DFT results

MnCo5Al4 (P4/mmm), neutral Al vacancy (site 2 of 2), 40-atom cell by r2SCAN+rVV10 (remark: doubtful) => total spin moment ms of the cell 18.16 μ_B
Ga2Al4N3P3 (P3m1), neutral missing gallium atom (v_Ga) (3-fold site), 48-atom supercell by r2SCAN meta-GGA (remark: doubtful: the moment doesn't fit the electron count, so bands are partly filled on this k-mesh) => calculated gap between the highest occupied and lowest unoccupied levels 0.000 eV